Q: What does BEEF-vdW on rev-vdW-DF2 geometries give for an ordered monolayer of the carboxylic acid C7H6O2 (R-COOH → RCOO* + ½ H2, R = phenyl) on Mo(110) (clean surface) (remark: not checked against measurements; a small difference, which magnifies errors; at one density or more, a carboxylate has bent over, and binds through its carbon too)?
A: The energy change per molecule added on taking the packing density from 3.58 to 4.09 per nm² (negative if energy is released) is -1.5 eV and the energy change per molecule added on taking the packing density from 4.09 to 4.77 per nm² (negative if energy is released) is -2.3 eV.

Task: estimate the BEEF-vdW on rev-vdW-DF2 geometries result for an ordered monolayer of the phosphonic acid C8H19O3P (R-PO(OH)2 → RPO3H* + ½ H2, R = octyl) on bare Cu(100) (remark: not checked against measurements; a small difference, which magnifies errors).
Answer: energy change per molecule added on taking the packing density from 3.94 to 4.51 per nm² (negative if energy is released) -2.6 eV